Computed values

Zr₅Al₂C₃ (space group R-3m), -2.4% strain along the [0001] axis, no transverse cell relaxation; GGA-PBEsol; DOS within ~0.2 eV of EF 0.291 states/eV per atom; energy difference ΔE with respect to the unstrained lattice 7.920 meV/atom; uniaxial stress (tension positive) -6.499 GPa
bcc columbium, at 12 gigapascals; r²SCAN; DOS within ~0.2 eV of EF 1.357 states/eV per atom; mean carrier speed at the Fermi energy 6.223 10⁵ m/s